Simulation summary

[r2SCAN+rVV10] a shorted capacitor of polar (Pca21) Hf0.5Zr0.5O2 (001) between RuAl(110) electrodes, 8 cation planes thick, ordered alloy, CsCl-type RuAl strained to fit the film, abrupt single-domain model, polarization counted from cubic fluorite, with 1/2 F added for each outermost cation at its top interface, polarized away from the top interface, at the interface that the polarization points toward (remark: not checked against measurements; the film reconstructed here): Zr(film)–Ru(electrode) contacts per unit interface area = 7.6 per nm², shortest Zr(film)–Ru(electrode) distance = 2.49 Å, average Zr–Ru contact length (Zr in the film, Ru in the electrode) = 3.03 Å, Hf(film)–Ru(electrode) contacts per unit interface area = 6.3 per nm², shortest Hf(film)–Ru(electrode) distance = 2.58 Å, average Hf–Ru contact length (Hf in the film, Ru in the electrode) = 2.96 Å